Calculated properties

formula & theory & remark & radius of the largest interstitial hole, to the nearest nucleus [Å] \\
\hline
asymmetric Σ3 (331)/(5 5 11) tilt boundary about [1$\bar{1}$0] in face-centred cubic rhodium & DFT (r2SCAN) & - & 2.04 \\
[001] symmetric tilt boundary Σ17(410) in Cu (fcc) & DFT (r2SCAN) & - & 2.03 \\
the Σ57 (445)[1-10] symmetric tilt grain boundary in fcc Ir & DFT (r2SCAN) & - & 2.22 \\
Σ19 (532)[$\bar{1}$11] STGB of CsCl-type RuAl & DFT (r2SCAN) & may depend on the cell's size & 1.94 \\